{"compound": "InGaZnO4 (amorphous, low density, 4.75 g/cm³)", "system": "O atom (bonded to 2 Ga and 1 Zn; 3.78 Å from the defect) at an O vacancy holding two H (charge +2; as one H on metal and a hydroxyl; the missing O was bonded to 1 In and 3 Zn; nearest metals Zn at 1.9 Å, In at 1.9 Å, Zn at 2.0 Å, Zn at 3.1 Å and Zn at 3.2 Å)", "method": "r2SCAN", "remark": "such values missed their lab check; a learned potential made the glass", "C_Q(¹⁷O) [MHz]": 5.62, "asymmetry parameter η of the electric field gradient tensor": 0.40}